According to HSE12, the (11-20) surface of CoAg [P3m1] (8.1 Å film) (remark: doubtful: the cells may be in different spin or electronic states, so their differences needn't come from the stated change) has a work function of 4.00 eV.
At the DFT-PBEsol level, a (10-10) slab of Rh3Mn2Sb [P-3m1] (t_film = 15.0 Å) shows a work function of 4.22 eV.
At the rev-vdW-DF2 level, a (100) slab of RhCaSi [P4/nmm] (t_film = 8.2 Å) shows a work function of 3.50 eV.
At the DFT-HSE06 level, a (110) slab of NiV [P4/mmm] (t_film = 10.6 Å) shows a work function of 4.23 eV.
At the DFT-PBEsol level, a (100) slab of RhNbBaAs2 [I-4m2] (t_film = 12.2 Å) shows a work function of 3.88 eV.
At the DFT (LDA) level, a (101) slab of Ir3Hf2Mg [P4/mmm] (t_film = 9.0 Å) shows a work function of 3.49 eV.
According to DFT-r2SCAN, a (110) slab of Sn2InSe4 [I-42d] (t_film = 7.0 Å) has a work function of 5.20 eV.
According to HSEsol, the (110) surface of Mn2Fe3Pt2Ni3 [P4mm] (7.3 Å film) (remark: not the ground state) has a work function of 4.50 eV.
According to DFT-PBEsol, the (10-10) surface of BaY2S3 [P-3m1] (3.4 Å film) has a work function of 3.73 eV.
At the DFT-r2SCAN level, a (001) slab of CuRh [I4_1/amd] (t_film = 11.1 Å) shows a work function of 4.97 eV.
According to DFT-PBEsol, the (100) surface of Rh5Ge3 [Pbam] (5.4 Å film) has a work function of 4.64 eV.
According to rev-vdW-DF2, the (10-10) surface of HgPo [P3121] (9.3 Å film) has a work function of 4.70 eV.
At the DFT-r2SCAN level, a (010) slab of Al2GaCa2 [C2/m] (t_film = 8.9 Å) shows a work function of 3.51 eV.
At the DFT-PBEsol level, a (010) slab of Ga2IrSr2 [C2/m] (t_film = 8.7 Å) shows a work function of 3.08 eV.
At the DFT-HSE06 level, a (010) thin film of Al2Ni2CoTi (ca. 12 Å thick, in the ordered crystal's own setting, outermost Al sites occupied by Ge) shows a work function of 4.84 eV.
At the DFT-HSE06 level, a (100) thin film of Al6Ni3PtCo2 (film thickness ca. 12 Å, Miller indices {102} in the underlying tetragonal lattice, Ir substitution at the outermost Co positions) (remark: doubtful) shows a work function of 4.91 eV.
At the DFT-r2SCAN level, a (010) slab of PtLa2Si2 [C2/m] (t_film = 8.6 Å) shows a work function of 3.30 eV.
At the sX-LDA level, the (001) surface of BaSi2 [P4332] (15.0 Å film) (remark: doubtful: the k-mesh, or the interpolation on it, may be too coarse) shows a work function of 3.30 eV.
According to DFT-PBEsol, a (001) thin film of Ti5O2 (roughly 8 Å in thickness, outermost Ti sites occupied by Zr) has a work function of 3.08 eV.
According to DFT (LDA), a (100) slab of V3C [Pnma] (t_film = 8.2 Å) has a work function of 3.92 eV.
At the DFT (LDA) level, the (101) surface of Zr4NiGa [P4/mcc] (6.1 Å film) shows a work function of 3.88 eV.
At the DFT-r2SCAN level, a (001) slab of AlNi4 [Imma] (t_film = 17.8 Å) shows a work function of 4.28 eV.
According to DFT-HSE06, a (110) slab of half-Heusler PdMgSb (t_film = 6.6 Å) has a work function of 4.36 eV.
At the DFT-PBEsol level, a (110) slab of RhCrTi2 [P4/mmm] (t_film = 4.2 Å) shows a work function of 4.13 eV.
At the GAM level, a (10-11) slab of Pd2PtGe4 [R-3m] (t_film = 13.5 Å) shows a work function of 4.40 eV.
According to r2SCAN+D4, the (110) surface of BaCaAu2 [P4/mmm] (5.3 Å film) has a work function of 2.37 eV.
At the DFT-PBEsol level, a (110) slab of Zn2Pd3Ti [P4/mmm] (t_film = 8.1 Å) shows a work function of 4.49 eV.
At the DFT-PBEsol level, a (10-10) thin film of Ti2WO6 (ca. 13 Å thick, in the ordered crystal's own setting, outermost Ti sites occupied by V) shows a work function of 3.31 eV.
At the DFT-r2SCAN level, N substituting for O in a sheet of SnO (12.5% N) shows a work function of 5.18 eV.
At the DFT-HSE06 level, a (110) slab of AlAgYLa [P4mm] (t_film = 7.6 Å) shows a work function of 3.14 eV.
At the DFT-PBEsol level, a (110) slab of AlZnY2 [P4/mmm] (t_film = 10.0 Å) shows a work function of 3.57 eV.
According to DFT-HSE06, a (10-10) slab of Ni2BaSi [R-3m] (t_film = 11.6 Å) has a work function of 2.97 eV.